| crystal | space group | system | method | remark | result |
|---|---|---|---|---|---|
| ordered Ge0.5Si0.5S2 | I-4 | - | DFT (PBEsol) | - | formation energy per atom -0.51 eV/atom |
| SrBi2O4 | R-3m | - | CAM-B3LYP | - | computed Eg (direct) 6.496 eV |
| KMgCuSe2 | P2/c | at 4 GPa | DSH | - | computed Eg (direct) 3.957 eV |
| In2AlPSb2 | P3m1 | - | r2SCAN+D3(BJ) | doubtful: it includes the strain energy of another functional's geometry | formation energy per atom -0.25 eV/atom |